r²SCAN+rVV10 predicts that an interstitial Au atom (Au_i) in Be1 Hg3 Se4 (I-42m) (remark: may include the filling of a band, with the framework broken) has a binding energy of a single interstitial Au atom of -1.43 eV.